Computed values

[r2SCAN meta-GGA] Cs2CaP2O6 [No. 166]: m_h (∥ ab) = 2.8 m_e, m_h* along c = 0.91 m_e
[r2SCAN shifted to the HSE06 gap] BiGa(SeO3)3 [No. 19]: refractive index in the long-wavelength limit = 1.94, high-frequency relative permittivity = 3.78, 589 nm refractive index = 1.99, long-wavelength refractive-index anisotropy = 0.030, birefringence value (Δn) at λ = 589 nm = 0.031, Abbe value = 30
[r2SCAN+U] Ca2ZrWO6 [No. 14]: pressure derivative of the band gap = -5.6 meV/GPa, calculated band gap volume deformation potential = 0.96 eV, calculated derivative of the smallest direct gap with respect to ln V = 0.30 eV, fractional change in magnetic moment per fractional change in volume = 0.23, K = 170 GPa
[r2SCAN meta-GGA] Nb14MoPd [No. 123]: resistivity × MFP, worst axis = 7.82 ×10⁻¹⁶ Ω m²
[r2SCAN meta-GGA] PdCuAg2 [P4/mmm]: bare Drude plasma energy = 7.15 eV, smallest eigenvalue of the unscreened plasma frequency tensor = 6.89 eV, −ε′/ε″ (633 nm) = 0.72, solar absorptance at zero transmittance = 32 %, luminous transmittance T_lum for a 10 nm thin film = 35 %, hyperbolic spectral bandwidth Δ(ħω) = 0.00 eV
[r2SCAN meta-GGA] YbFeB4 [No. 55]: g(E_F) = 0.33 per eV per atom
[r2SCAN meta-GGA] NiPt [No. 12]: NN Ni–Ni separation = 2.57 Å, nearest-neighbour Ni–Pt distance = 2.58 Å
[r2SCAN meta-GGA] Cr4ZnGaC2 [No. 187]: average net Bader charge per Cr atom = 1.02 e, average net Bader charge per Zn atom = -0.42 e, average net Bader charge per Ga atom = -0.47 e, average net Bader charge per C atom = -1.60 e
[r2SCAN meta-GGA] Mg6MnSe8 [Fm-3m]: shear elastic modulus = 38.5 GPa, tensile modulus = 94.7 GPa, transverse contraction ratio = 0.23, mass density = 4.32 g/cm³, K = 58.2 GPa, universal anisotropy index A^U = 0.01
[r2SCAN+rVV10] CsAmPS4 [P21/m]: site-resolved magnetic moment (Am) = 6.49 μB
[r2SCAN shifted to the HSE06 gap+SOC] BaSr2Bi2 [No. 164]: refractive index in the long-wavelength limit = 3.00, high-frequency relative permittivity = 9.00, 589 nm refractive index = 3.59, long-wavelength refractive-index anisotropy = 0.075, birefringence value (Δn) at λ = 589 nm = 0.596, direct optical absorption onset E_onset at 1 μm⁻¹ = 1.27 eV
[r2SCAN+U] Fr2UBr6 [Fm-3m]: m_e* = 10.00 m_e